First-principles data

With DFT (LDA), we obtain for a nanosheet of Pt3Se4Te2 (space group No. 156) (1 monolayer) (remark: doubtful: it includes the strain energy of another functional's geometry) an enthalpy of formation of -0.35 eV per atom.

With DFT-r2SCAN, we obtain for Cs3RbPt2Cl12 (space group No. 115) an enthalpy of formation of -1.52 eV per atom.